the (100) tetragonal CaGe$_{2}$PtSi surface [No. 107] (film 13.1 angstroms in thickness) was studied in r2SCAN+SOC, where its theoretical bandgap equals 0.0 eV.
the (10$\bar{1}$0) hexagonal Al$_{3}$CrLa$_{2}$ surface [No. 194] (film 9.9 angstroms in thickness) was studied in DFT-HSE06, where its electronic density of states near the Fermi level (within about 0.2 eV) equals 0.463 states/eV per atom, its spin polarization near E$_{F}$ equals 14.98 % and its max. atomic spin moment m$_{s}$ equals 3.905 μB.